{"formula": "Gd3MoO7", "sg": "Pnma, #62", "xc": "r2SCAN+U", "average Bader volume of Gd [Å³]": 14.6, "average Bader volume of Mo [Å³]": 9.5, "average Bader volume of O [Å³]": 13.6}
{"formula": "Li3TmAs2", "sg": "P-3m1, #164", "xc": "r2SCAN", "average Bader volume of Li [Å³]": 3.5, "average Bader volume of Tm [Å³]": 16.1, "average Bader volume of As [Å³]": 37.6}
{"formula": "LaPt4CuGa2", "sg": "R-3m", "xc": "r2SCAN", "average Bader volume of La [Å³]": 21.3, "average Bader volume of Pt [Å³]": 21.1, "average Bader volume of Cu [Å³]": 9.7, "average Bader volume of Ga [Å³]": 12.0}
{"formula": "Pd3Pt4Sn", "sg": "Pmma", "xc": "r2SCAN", "average Bader volume of Pd [Å³]": 14.5, "average Bader volume of Pt [Å³]": 17.0, "average Bader volume of Sn [Å³]": 13.8}
{"formula": "SrPd2Ge", "sg": "P63/mmc, #194", "xc": "r2SCAN", "average Bader volume of Sr [Å³]": 20.0, "average Bader volume of Pd [Å³]": 22.8, "average Bader volume of Ge [Å³]": 21.6}
{"formula": "C15H18Cl2O3", "sg": "P-1, #2", "xc": "r2SCAN+rVV10", "average Bader volume of C [Å³]": 8.8, "average Bader volume of H [Å³]": 6.3, "average Bader volume of O [Å³]": 16.2, "average Bader volume of Cl [Å³]": 29.0}
{"formula": "tetragonal tungsten trioxide", "sg": "P4/nmm, #129", "xc": "r2SCAN", "average Bader volume of W [Å³]": 8.9, "average Bader volume of O [Å³]": 14.9}
{"formula": "KNaPt(CN)4·3H2O", "sg": "Cc, #9", "xc": "r2SCAN+rVV10", "average Bader volume of H [Å³]": 2.1}
{"formula": "Y4N3", "sg": "R-3m, #166", "xc": "r2SCAN+rVV10", "average Bader volume of Y [Å³]": 16.1, "average Bader volume of N [Å³]": 16.3}
{"formula": "YWFe6Co5", "sg": "Imm2", "xc": "r2SCAN", "average Bader volume of Y [Å³]": 14.2, "average Bader volume of W [Å³]": 16.2, "average Bader volume of Fe [Å³]": 12.4, "average Bader volume of Co [Å³]": 13.0}
{"formula": "Li5Cr2V3O10", "sg": "P-1, #2", "xc": "r2SCAN+U", "average Bader volume of Li [Å³]": 2.9, "average Bader volume of Cr [Å³]": 7.6, "average Bader volume of V [Å³]": 7.7, "average Bader volume of O [Å³]": 12.4}
{"formula": "AgMn3(CO3)4", "sg": "R32, #155", "xc": "r2SCAN+U", "average Bader volume of Ag [Å³]": 17.8, "average Bader volume of Mn [Å³]": 9.5, "average Bader volume of C [Å³]": 3.0, "average Bader volume of O [Å³]": 13.2}
{"formula": "Na5InO4", "sg": "Pmmn, #59", "xc": "r2SCAN", "average Bader volume of Na [Å³]": 9.4, "average Bader volume of In [Å³]": 17.2, "average Bader volume of O [Å³]": 22.0}
{"formula": "La2Au4ZnSn", "sg": "P-3m1", "xc": "r2SCAN", "average Bader volume of La [Å³]": 21.5, "average Bader volume of Au [Å³]": 25.2, "average Bader volume of Zn [Å³]": 17.1, "average Bader volume of Sn [Å³]": 24.9}
{"formula": "Sc3Cu4Ge2Si2", "sg": "Immm, #71", "xc": "r2SCAN", "average Bader volume of Sc [Å³]": 11.1, "average Bader volume of Cu [Å³]": 14.2, "average Bader volume of Ge [Å³]": 18.6, "average Bader volume of Si [Å³]": 21.0}
{"formula": "ZrFe6Ge4", "sg": "R-3m", "xc": "r2SCAN", "average Bader volume of Zr [Å³]": 13.9, "average Bader volume of Fe [Å³]": 11.6, "average Bader volume of Ge [Å³]": 16.7}
{"formula": "Zr2Se", "sg": "Pnnm", "xc": "r2SCAN", "average Bader volume of Zr [Å³]": 18.7, "average Bader volume of Se [Å³]": 23.4}
{"formula": "Y2Rh5InAl2", "sg": "P4/mbm", "xc": "r2SCAN", "average Bader volume of Y [Å³]": 14.4, "average Bader volume of Rh [Å³]": 22.5, "average Bader volume of In [Å³]": 17.2, "average Bader volume of Al [Å³]": 5.9}
{"formula": "YGe", "sg": "I41/amd, #141", "xc": "r2SCAN", "average Bader volume of Y [Å³]": 16.9, "average Bader volume of Ge [Å³]": 28.8}
{"formula": "Sc2ZrRu5B2", "sg": "P4/mbm, #127", "xc": "r2SCAN", "average Bader volume of Sc [Å³]": 10.1, "average Bader volume of Zr [Å³]": 12.5, "average Bader volume of Ru [Å³]": 18.1, "average Bader volume of B [Å³]": 8.0}
{"formula": "ScCoZn", "sg": "Pnma, #62", "xc": "r2SCAN", "average Bader volume of Sc [Å³]": 11.3, "average Bader volume of Co [Å³]": 18.7, "average Bader volume of Zn [Å³]": 16.3}
{"formula": "BaV2As2", "sg": "I4/mmm, #139", "xc": "r2SCAN", "average Bader volume of Ba [Å³]": 26.5, "average Bader volume of V [Å³]": 13.1, "average Bader volume of As [Å³]": 29.3}
{"formula": "C10H8N2O2S2Sn", "sg": "P-1, #2", "xc": "r2SCAN+rVV10", "average Bader volume of N [Å³]": 9.7, "average Bader volume of H [Å³]": 6.2, "average Bader volume of Sn [Å³]": 28.1, "average Bader volume of C [Å³]": 10.6, "average Bader volume of O [Å³]": 15.1, "average Bader volume of S [Å³]": 28.5}
{"formula": "MgSb2H2F14", "sg": "Pnma, #62", "xc": "r2SCAN", "average Bader volume of Mg [Å³]": 4.5, "average Bader volume of Sb [Å³]": 8.2, "average Bader volume of H [Å³]": 0.9, "average Bader volume of F [Å³]": 16.3}